compound  space group  system  functional  remark  result
reaction Al(acac)(CH3)* → Al(acac)* + CH3* on Al/Rh-terminated RhAl(110)  -  acac: acetylacetonate  optB88-vdW//rev-vdW-DF2  the same calculation in rev-vdW-DF2 missed its lab check  energy barrier for the surface reaction from the adsorbed initial state 1.10 eV
a single Co adatom on Mo(110) with Co in a quarter of its top layer  -  -  r2SCAN+rVV10  not checked against measurements; the added element's arrangement is assumed  adatom migration barrier for hopping in the most favorable direction 0.675 eV; surface exchange barrier 1.317 eV
(10-12)-oriented hexagonal TaSi2 surface  P6_422  outer planes as cut: TaSi/Ta/TaSi/Si at depths of 0.0/0.5/0.9/1.3 Å  rev-vdW-DF2  not checked against measurements  E_surf (at mid-range chemical potentials) 3.07 J/m^2; E_surf (Si-poor limit) 2.99 J/m^2; E_surf (Si-rich limit) 3.16 J/m^2
amorphous In-Ga-Zn oxide (In:Ga:Zn = 4:2:3)  -  In atom (bonded to 5 O; 2.87 Å from the defect) at an O vacancy holding two H (charge 0; as two H on metals; the missing O was bonded to 2 In and 2 Ga; nearest metals Ga at 1.7 Å, Ga at 2.2 Å, In at 2.4 Å, In at 2.4 Å and Zn at 3.6 Å)  r2SCAN  not checked against measurements; a learned potential made the glass; with the core hole its sign may differ  In 1s binding energy shift without final-state effects, relative to the In average in the defect-free film -0.01 eV; In 1s BE shift (initial state only, same atom, defective minus pristine) 0.10 eV
Al/Ni-terminated D513 Ni2Al3(10-10) with a flat, clean surface  -  cut with its top layer 1.16 Å above the next (Al/Ni) layer, primitive surface cell  r2SCAN  -  top-layer relaxation (negative inward) -18.4 %
[Hf(HPO4)(OH)2(H2O)3](aq)  -  pentagonal bipyramidal, singlet, ligand bound by 2 phosphoryl O, protonated at phosphoryl O; ligand, in any protonation state: phosphate  ωB97M-V/SMD//B3LYP-D4 with no outer waters  -  E_HOMO -10.443 eV; E_LUMO (possibly a diffuse state) 0.543 eV; continuum solvation energy -316.1 kJ/mol; molecular electric dipole moment 24.85 D
gaseous nOctSH  -  name: 1-octanethiol  r2SCAN-D4//ωB97X-D3(BJ)  this method's mean absolute error is over its lab check's limit  IP_vert 8.56 eV
aqueous reaction in which a water molecule cleaves the B-O bond of B(OH)2-OSi(OH)3 (model cluster for borosilicate glass)  -  associative pathway in pure water, 3 extra explicit H2O  ωB97M-V/SMD//B3LYP-D4  this method missed its lab check  gas-phase electronic energy term in the Gibbs free energy barrier ΔG‡ at 25 °C 16.5 kJ/mol; implicit-solvent correction to the activation free energy at 25 °C -11.8 kJ/mol; zero-point component ΔE_ZPE of the Gibbs activation energy at 25 °C 0.3 kJ/mol; finite-temperature enthalpy correction to the Gibbs free energy barrier (without ZPVE) at 25 °C -5.2 kJ/mol; −TΔS contribution to ΔG‡ at 25 °C 55.6 kJ/mol
gaseous ZrF  -  name: zirconium monofluoride  ωB97M-V without VV10//ωB97X-D3(BJ)  not checked against measurements; a ground state's spin is unsure  electronic contribution to the mean static polarizability 15.3 Å³
the gas-phase reaction MoO2Br2 + Si(NH2)4 → MoO2(NHSi(NH2)3)Br + HBr  -  second reactant: a molecular model of an amino group; surface modeled: silicon nitride  transition-state theory with Eckart tunneling on PBE0-D3(BJ)//ωB97X-D3(BJ)  not checked against measurements; the pair has a much lower bound form, so the molecule may stay on the site instead; another of the model's groups binds in the highest saddle, which may lie too low  log10(k_∞/cm³ molecule⁻¹ s⁻¹) at 100 °C -13.6; log10(k_∞/cm³ molecule⁻¹ s⁻¹) at 200 °C -14.1; log10(k_∞/cm³ molecule⁻¹ s⁻¹) at 300 °C -14.4; log10(k_∞/cm³ molecule⁻¹ s⁻¹) at 400 °C -14.6
initially bare Pt(111), after adsorbing 11.2 O per nm²  -  removal of one surface atom as Pt(g), 0.80 nm² cell  rev-vdW-DF2//r2SCAN+rVV10  not checked against measurements; a rebuilt layer, which a real surface needn't reach; an upper bound; r2SCAN+rVV10's magnetism here may be an artefact  ΔE_rem (minimum over sites found, any ligands supplied by the surface) 6.15 eV
gas-phase ion-pair formation e⁻ + MoO(Me-amd) → Mo(Me-amd)⁺ + O⁻ + e⁻  -  Me-amd: N,N'-dimethylacetamidinato  ωB97M-V//ωB97X-D3(BJ)  not checked against measurements; unsure, as CCSD(T) disagrees  thermochemical threshold at 0 K 10.79 eV